hexagonal SnNi3 by r²SCAN -> density of electronic states g(E) within roughly 0.2 eV on either side of the Fermi level 0.562 states/eV per atom
MoKCsBr6 in F-43m, in the unit cell of CsKUBr6 by HSE -> density of electronic states g(E) within roughly 0.2 eV on either side of the Fermi level 0.660 states/eV per atom, spin polarization P close to the Fermi level 100 %, maximum spin magnetic moment on a single atom 1.584 μB